Calculated properties

When a pair made of carbon at the oxygen position and tungsten at the hafnium position in m-HfO2 (charge +1, spin 1/2, on the O site with 4 Hf at a mean 2.20 Å, about C1 symmetry, nucleus: O with 3 Hf at 2.15 to 2.29 Å and 1 W at 2.25 Å, 2.56 Å from the atom with the most spin) is calculated with DD-PBE0 on HSE06 geometries (remark: this charge is never the stable one), the isotropic ¹⁷O hyperfine coupling a is -17.4 MHz, the axial ¹⁷O hyperfine coupling b (A∥ = a + 2b) is -5.44 MHz, the quadrupole coupling eQVzz/h of ¹⁷O is -2.55 MHz and the net spin on the atom (in its Voronoi cell) is 0.033 electrons.

We ran r²SCAN+rVV10 on a loss peak (mostly the bend of OH bonded to Si) in the infrared difference spectrum (after less before, reacting groups only, field normal to the surface, 20 cm-1 line width) of the step (O)2Hf(NEtMe)2* + H2O → (O)2Hf(NEtMe)(OH)* + HNEtMe (earlier: Hf(NEtMe)4 binds at O-H and loses NEtMe as HNEtMe, then the grafted group loses NEtMe as HNEtMe to another O-H) on amorphous SiO2 surface model (OH coverage = 4.1 nm⁻²) (1.5 nm² cell) (remark: not checked against measurements; one small patch, and a learned potential made the glass; the product may have lower forms) and found that its infrared intensity lost (per cell, as that of one line of the same height) is 13 km/mol.